Calculated properties

formula & case & theory & remark & E_ads (negative if bound) [eV] \\
\hline
Mo(CH2CHCHCH2)3 adsorbed on Mo(110) already carrying 9.1 O adatoms per square nanometre & 1.75 nm² cell & rev-vdW-DF2 & this method missed its lab check on clean surfaces & -2.60 \\